Computed values

Crystal & Symmetry & Theory & Calculated absorption onset relative to the band gap [eV] & Direct-transition absorption onset at α = 10 × 10⁴ cm⁻¹ [eV] & Direct-transition absorption coefficient α(589 nm) [per μm] & Theoretical maximum power conversion efficiency of a 0.5 μm thick solar cell from direct absorption [%] \\
\hline
KIrAsO$_{6}$ & P312, no. 149 & r2SCAN shifted to the HSE06 gap & 0.02 & 1.92 & 11 & 29.6 \\
Rb2K2SI2 & I4/mmm & r2SCAN+rVV10 shifted to the HSE06 gap & 0.24 & 4.96 & 0.00 & 9.9 \\